{"compound": "α-alumina", "space_group": "R-3c", "system": "carbon–fluorine complex (CAl–FO), charge +3, spin 1/2, about C1 symmetry, nucleus: F with 2 Al at 1.86 to 1.87 Å, part of the defect, 2.78 Å from the atom with the most spin", "method": "PBEsol on HSE06 geometries", "net spin on the atom (in its Voronoi cell) [electrons]": 0.000}
{"compound": "Al(CH3)ClI(ads) → Al(CH3)I(ads) + Cl(ads) on Al/Cu-terminated θ-CuAl2(101)", "method": "optB88-vdW//rev-vdW-DF2", "remark": "the same calculation in rev-vdW-DF2 missed its lab check; the top lies below the separated reactants or products", "activation barrier from the adsorbed reactant [eV]": 0.05, "energy of the transition state relative to the gas-phase reactant [eV]": -1.55}
{"compound": "homogeneous gas reaction in which GeH3Cl and SiH4 swap ligands to yield GeH4 and SiH3Cl", "method": "PW6B95-D3(BJ)//ωB97X-D3(BJ)", "remark": "not checked against measurements", "reaction enthalpy at 298 K [kJ/mol]": -19.6}
{"compound": "solid Ga2(C5H4N)2(Me)4 (C5H4N has SMILES [c-]1ccccn1)", "system": "molecular crystal, space group C2/c, 4 formula units per primitive cell, an ordered model of a disordered crystal", "method": "rev-vdW-DF2", "mean Ga-C bond length [Å]": 2.003, "mean Ga-N bond length [Å]": 2.053, "shortest intermolecular C-C contact [Å]": 3.24, "shortest intermolecular C-H contact [Å]": 2.74, "shortest intermolecular H-H contact [Å]": 2.21, "shortest intermolecular Ga-C contact [Å]": 4.16}
{"compound": "C_O defect near the interface between amorphous Al2O3 and the amorphous InGa3Zn2O8 beneath it", "system": "1.0 Å into the amorphous InGa3Zn2O8 from interface 1", "method": "HSE06", "remark": "one site in one model; one charge is only metastable; the glass itself may hold the carrier; includes a wider rearrangement of the stack; an unsure charge correction; this method missed its lab check", "transition level above valence band of amorphous InGa3Zn2O8 (+6/0) [eV]": 3.02}
{"compound": "phenol adsorbed on bare monoclinic ZrO2(-111)", "system": "coverage 0.75 per nm², intact", "method": "ωB97M-V//r2SCAN+rVV10", "remark": "at best metastable, as a reacted form is lower in r2SCAN+rVV10", "adsorption energy (negative if bound) [eV]": -1.73}
{"compound": "wurtzite GaN", "space_group": "P63mc", "system": "As on N's site next to interstitial F, charge 0, spin 1/2, about Cs symmetry, nucleus: F with 3 Ga at 2.04 to 2.15 Å and 1 As at 2.15 Å, part of the defect, 2.15 Å from the atom with the most spin", "method": "HSE06", "remark": "this charge is never the stable one; in a test radical the isotropic part was over 25% off the all-electron value", "isotropic ¹⁹F hyperfine coupling a [MHz]": 523, "axial ¹⁹F hyperfine coupling b (A∥ = a + 2b) [MHz]": 236}
{"compound": "Ru(dmpd)2* → Ru(CH3C(CH)CHC(CH2)CH3)(dmpd)* + H* on Ru(0001) with 7.5 CO nm⁻² preadsorbed", "system": "1.59 nm² cell, dmpd: 2,4-dimethylpentadienyl", "method": "r2SCAN+rVV10//rev-vdW-DF2", "remark": "the same calculation in rev-vdW-DF2 missed its lab check on clean surfaces' barriers", "activation barrier from the adsorbed reactant [eV]": 0.86, "energy of the transition state less that on the clean surface, both relative to the gas [eV]": 0.59}
{"compound": "Nb3Al", "space_group": "Pm-3n", "system": "free-standing 0.45 nm diameter [111] nanowire, 8 atoms per repeat, as Al2Nb6", "method": "RPBE on rescaled r2SCAN geometries", "remark": "partly reconstructed from the ideal cut; functionals differ widely on its moments", "largest atomic magnetic moment [μB]": 0.91, "lowest atomic magnetic moment (negative if opposed to the largest) [μB]": -0.32, "net sum of the atomic magnetic moments (per 8-atom cell) [μB]": 0.78}
{"compound": "O vacancy in the interfacial region between an amorphous Al2O3 film and the ZnO(11-20) substrate", "system": "5.3 Å into the amorphous Al2O3 from interface 2, at a site bonded to 3 Al", "method": "HSE06", "remark": "one site in one model", "net spin moment (charge state +1) [μB]": 1, "shortest distance across the vacancy, Al-Al (charge state +1) [Å]": 3.16, "largest Hirshfeld spin of one atom, on Al (charge state +1) [μB]": 0.35}
{"compound": "niobium carbide (NbC)", "space_group": "Fm-3m", "system": "vacancy-assisted osmium migration, on C's site, paired with a vacancy of C", "method": "optB86b-vdW on r2SCAN geometries", "remark": "not checked against measurements; activation energies built on it missed their lab check", "migration barrier (in all three dimensions) [eV]": 2.33, "top of the highest hop in which the guest moves (above the lowest guest-vacancy pair) [eV]": 1.15}
{"compound": "perovskite SrZrO3 with 1 substitutional Al_Zr and 1 interstitial H in 8 formula units", "system": "lowest arrangement found, stress-free, space group P1, pseudocubic axes a ≤ b ≤ c", "method": "r2SCAN+rVV10", "remark": "this method missed its lab check; the cell is polar, so this may be a frozen ferroelectric's response", "soft-mode frequency along a [cm-1]": 66, "soft-mode frequency along b [cm-1]": 72, "soft-mode frequency along c [cm-1]": 72, "soft-mode share of the ionic permittivity along a": 0.10, "soft-mode share of the ionic permittivity along b": 0.15, "soft-mode share of the ionic permittivity along c": 0.10}